Simulation summary

| Crystal | Symmetry | Case | Method | Result |
|---|---|---|---|---|
| Zr3VO | Cmcm | spins alternating (001) planes | r2SCAN meta-GGA | cell length a 3.305 angstrom; b-axis length 11.61 angstrom; lattice constant c 8.987 angstrom; density 6.559 g/cc; average distance from each atom to its closest neighbor 2.418 angstrom |
| Al$_{5}$N$_{3}$PAs | Imm2 | - | HSE06 hybrid DFT | cell length a 3.471 angstrom; b-axis length 3.471 angstrom; lattice constant c 23.23 angstrom; density 3.356 g/cc; average distance from each atom to its closest neighbor 2.063 angstrom |
| ordered Hf$_{0.5}$Zr$_{0.25}$Ti$_{0.25}$O$_{2}$ | C2/m | +1.5% biaxial strain parallel to (001) | HSE06 hybrid DFT | cell length a 9.637 angstrom; b-axis length 6.409 angstrom; lattice constant c 4.689 angstrom; density 7.155 g/cc; average distance from each atom to its closest neighbor 2.018 angstrom; distance from titanium to the closest atom in its first coordination shell 1.981 angstrom |
| Sn$_{3}$S$_{2}$Te$_{4}$ | P3m1 | - | rev-vdW-DF2 | cell length a 3.982 angstrom; lattice constant c 18.79 angstrom; density 5.990 g/cc; average distance from each atom to its closest neighbor 2.839 angstrom; distance from tellurium to the closest atom in its first coordination shell 2.924 angstrom; distance from tellurium to the furthest atom in its first coordination sphere 2.965 angstrom |
| HfZrAg | I4mm | - | DFT (PBEsol) | cell length a 3.198 angstrom; lattice constant c 11.86 angstrom; density 10.34 g/cc; average distance from each atom to its closest neighbor 2.965 angstrom |
| Ti$_{2}$NbMoSe$_{8}$ | Cm | - | r2SCAN+rVV10 | cell length a 26.40 angstrom; b-axis length 3.419 angstrom; lattice constant c 5.985 angstrom; density 5.784 g/cc; average distance from each atom to its closest neighbor 2.557 angstrom; lattice angle β of the conventional cell 103.1 degrees |
| Ti$_{3}$SbO$_{2}$ | P$\bar{3}$m1 | at a pressure of 6 GPa | r2SCAN meta-GGA | cell length a 3.048 angstrom; lattice constant c 9.273 angstrom; density 6.619 g/cc; average distance from each atom to its closest neighbor 2.241 angstrom; distance from oxygen to the closest atom in its first coordination shell 2.097 angstrom; distance from oxygen to the furthest atom in its first coordination sphere 2.136 angstrom |
| LaTaN2O | Fmmm | - | HSE06 hybrid DFT | cell length a 7.886 angstrom; b-axis length 8.002 angstrom; lattice constant c 8.243 angstrom; density 9.292 g/cc; average distance from each atom to its closest neighbor 2.140 angstrom |
| RhPd | I41/amd | +3% uniaxial strain along [001] | r2SCAN meta-GGA | cell length a 3.817 angstrom; lattice constant c 7.944 angstrom; density 12.01 g/cc; average distance from each atom to its closest neighbor 2.699 angstrom; distance from palladium to the closest atom in its first coordination shell 2.699 angstrom; distance from palladium to the furthest atom in its first coordination sphere 2.754 angstrom |
| LaFCl$_{2}$ | R3m | at a pressure of 2 GPa | HSE06+D3 | cell length a 4.136 angstrom; lattice constant c 18.27 angstrom; density 4.212 g/cc; average distance from each atom to its closest neighbor 2.673 angstrom; distance from lanthanum to the closest atom in its first coordination shell 2.388 angstrom; distance from lanthanum to the furthest atom in its first coordination sphere 2.388 angstrom |
| Hf$_{2}$FeCo$_{6}$ | C2/m | - | DFT (PBEsol) | cell length a 4.635 angstrom; b-axis length 8.032 angstrom; lattice constant c 6.182 angstrom; density 11.51 g/cc; average distance from each atom to its closest neighbor 2.418 angstrom; lattice angle β of the conventional cell 106.1 degrees |
| vacancy-ordered double perovskite Rb2SeBr6 | Fm-3m | at 8 GPa | HSE06 hybrid DFT | cell length a 9.766 angstrom; density 5.200 g/cc; average distance from each atom to its closest neighbor 2.706 angstrom; distance from rubidium to the closest atom in its first coordination shell 3.453 angstrom; distance from rubidium to the furthest atom in its first coordination sphere 3.453 angstrom; volume strain ε$_{V}$ -25.14 % |